## ordered Zr0.5Ti0.5N (R-3m)
PBE results
electronic DOS in a window of about ±0.2 eV centered on the Fermi energy: 0.408 states/eV per atom